DFT results

- a-In-Zn-O (cation ratio In:Zn = 1:5), O atom (bonded to 1 In and 3 Zn; 3.44 Å from the defect) at interstitial H (charge -1; as a hydroxyl; nearest metals Zn at 2.4 Å, Zn at 2.4 Å, Zn at 2.7 Å, Zn at 2.7 Å and Zn at 3.0 Å): r2SCAN meta-GGA (remark: such values missed their lab check; a learned potential made the glass; it may ionize in a larger cell; metals trap two of the electrons, and in HSE06 such forms are almost never as stable as charge +1; includes a lasting rearrangement of the glass) ¹⁷O quadrupolar coupling constant C_Q 2.61 MHz, electric-field-gradient (EFG) asymmetry η 0.83
- diamond cubic Si [Fd-3m], In on Si's site next to interstitial O, net spin 0 μB at charge +1 and 1 μB at charge 0: r2SCAN meta-GGA (remark: one charge would lose its carrier to a band; this method missed its lab check) trap level E_t − E_v (+1/0) -0.08 eV, trap depth E_c − E_t (+1/0) 0.86 eV
- the reactant complex of the gas-phase protolysis Ir(cod)Cp + HCOOH → Ir(HCOO)(cod) + CpH, singlet; cod: 1,5-cyclooctadiene: PBE0-D3(BJ)//ωB97X-D3(BJ) (remark: not checked against measurements) H(298 K) − ΣH(free reactants, 298 K) -35.7 kJ/mol
- Si32P4O74 model of phosphosilicate glass with one phosphorus atom per eight silicon atoms, reaction P-O + H2S → P-SH + H-O of one molecule with one P-O bond, attack on P in one PO4 unit, breaking a representative 1.56 Å bond to the O that bridges 1 P and 1 Si at 153°: PBE0-D3(BJ) on r²SCAN+rVV10 geometries (remark: the glass is a bond-switching model; the highest of 2 saddles; a higher saddle may lie on the way) calculated zone-centre energy gap of the cell at the reaction's saddle point 7.08 eV
- Si3N4 on the polar planes of GaN, Si atom (bonded to 1 H at 1.48 Å and 4 N at 1.79 to 2.08 Å; bonded to the added H; 1.3 Å into the amorphous Si3N4 from the interface at the N face (000-1) of GaN) at interstitial H (charge -1; 1.0 Å into the amorphous Si3N4 from the interface at the N face (000-1) of GaN) in a stack: PBEsol ΔSCF on HSE06 geometries (remark: atoms' shifts narrowly missed their lab check; one small model of the interface; the frozen core made Si's shifts 12% too large in test molecules) Si 2p core-level shift with respect to the mean binding energy in the interior of a-Si3N4 without the defect -0.40 eV, initial-state term of the Si 2p XPS chemical shift, measured from the mean peak position within the amorphous Si3N4 layer of the model without the defect -0.20 eV, final-state contribution to the Si 2p core-level shift relative to the mean line inside defect-free amorphous Si3N4 -0.20 eV
- one Cl atom on free-standing monolayer h-BN with a six-atom hole (one ring) whose 6 rim atoms each carry one H: rev-vdW-DF2 on r²SCAN+rVV10 geometries (remark: barely checked against measurements) atomic binding energy at the strongest binding site (free-atom reference, exothermic positive) 0.91 eV, deepest-site energy with respect to half a Cl2 molecule 0.51 eV, deepest-site energy with respect to the adsorbed atom on the undefected layer -0.17 eV
- amorphous In-Ga oxide (In:Ga = 1:5), Ga atom (bonded to 4 O at 1.81 to 1.88 Å) (the lower in coupling of 2 such), defect-free, quenched sample 8: LAK on r²SCAN geometries (remark: such values missed their lab check; a learned potential made the glass) quadrupole interaction constant C_Q of the ⁷¹Ga nucleus 13.5 MHz
- clean Rh(111) surface, surface Rh atom (bonded to 9 Rh, and to Si of the adsorbate; 0.1 Å above the adsorbate-free surface's top heavy atom) beside the adsorbed product of the step SiMe3(NMe2) → SiMe3* + NMe2*, at a coverage of 1.01/nm²: r²SCAN on r²SCAN+rVV10 geometries (remark: the product may have lower forms) ground-state QTAIM charge of Rh -0.49 e, Bader charge on Rh in the core-hole state, including the charge of the hole -0.53 e
- crystalline InGaZnO4 (R3m) at a substitutional Te doping level of 1.4×10²¹/cm³ (In-site fraction 11.1%), layered Ga/Zn ordering, periodically repeated neutral impurities of C_s symmetry, r2SCAN lattice of the pure host crystal, spin-orbit coupling not included: TASK on r²SCAN geometries (remark: the same calculation in HSE06 missed its lab check; another form is close in energy, and other methods may prefer it) calculated dopant-induced band-gap change ΔE_g between host-derived band edges 0.160 eV
- Rh(Me-amd)(CO)2 + Cl → Rh(CH3NC(CH3)NCH2)(CO)2 + HCl in the gas phase, Me-amd: N,N'-dimethylacetamidinate: ωB97M-V//ωB97X-D3(BJ) Eckart tunneling coefficient of the highest-lying transition state at 100 °C 1, Eckart tunneling coefficient of the highest-lying transition state at 200 °C 1, Eckart tunneling coefficient of the highest-lying transition state at 300 °C 1, Eckart tunneling coefficient of the highest-lying transition state at 400 °C 1
- atomic nitrogen adsorbed on the GaAs(110) surface with one OH on each topmost Ga atom and one H on each topmost As atom, coverage 0.74 per nm², reacted: NH (with H from the surface, on As and Ga): ωB97M-V//r²SCAN+rVV10 (remark: not checked against measurements; the surface is metastable, as it has a lower form; other products may be lower) adsorption energy of the reacted state relative to the gas-phase molecule (negative if exothermic) -3.77 eV
- surface step ZrI_ads → Zr_ads + I_ads on D0_23-ZrAl3(110) (Al-terminated): harmonic transition-state theory on rev-vdW-DF2 (remark: this method missed its lab check on barriers) log10 k_f(200 °C) in s⁻¹ 2.0, log10 k_f(300 °C) in s⁻¹ 3.8, log10 k_f(400 °C) in s⁻¹ 5.1, lg(k_rev/s⁻¹) at 300 °C, site-normalised, unit coverages 9.3